First-principles data

formula; symmetry; system; experiment; method; remark; surface formation energy [J/m²]
(010)-oriented TiO2 surface; #62; 5.6 Å slab; TiO2 (rutile, P42/mnm): mean surface energy 2.2 J/m² (calorimetry); revPBE; -; 0.14
(100)-oriented ordered Zr0.5Ti0.5O2 surface; #119; 5.9 Å slab; -; rigid-ion Morse (force field); -; 1.74
Pd; Fm-3m; (111) surface, 6.8 Å film; Pd (fcc, Fm-3m): mean surface energy 2.1 J/m²; GGA-PBEsol; doubtful: it includes the strain energy of another functional's geometry; 1.72
(100)-oriented SrAgSF surface; #129; 4.0 Å slab; -; r²SCAN; -; 0.69
(11-20)-oriented MgAl2 surface; #164; 5.9 Å slab; -; vdW-DF-C09; doubtful: it includes the strain energy of another functional's geometry; 1.03
(11-20)-oriented AuCoAs2 surface; #164; 7.7 Å slab; -; SevenNet-l3i5 (machine-learned potential); -; 0.80
(100)-oriented AgCu2Sn surface; #31; 8.9 Å slab; -; GGA-PBEsol; -; 0.92
(010)-oriented Li2CuO2 surface; #71; 5.5 Å slab; -; GGA-PBE; doubtful: it includes the strain energy of another functional's geometry; 0.62
(100)-oriented NiCo2Si6 surface; #71; 5.7 Å slab; -; GGA-PBEsol; -; 1.91
(001)-oriented K2NiF4-type Ba2SnO4 surface; -; 19.9 Å slab; -; vdW-DF-cx; -; 0.73
(11-20)-oriented ordered In0.5Al0.5As0.5P0.5 surface; #156; 8.2 Å slab; -; GGA-PBEsol; doubtful: it includes the strain energy of another functional's geometry; 0.69
(010)-oriented Na2SO4-V surface; -; 12.2 Å slab; -; MACE-MPA-0 (machine-learned potential); -; 0.47
cooperite (PtS); -; (101) surface, 9.0 Å slab; -; GGA-PBEsol; -; 0.95
(0001)-oriented α-Ga2O3 surface; -; 4.5 Å slab; -; GGA-PBE; -; 0.96
(110)-oriented Ta2TiC3 surface; #139; 8.8 Å slab; -; r²SCAN; doubtful: it includes the strain energy of another functional's geometry; 1.60
(11-20)-oriented Pd2AuSn2 surface; #156; 4.4 Å slab; -; GGA-PBEsol; -; 0.89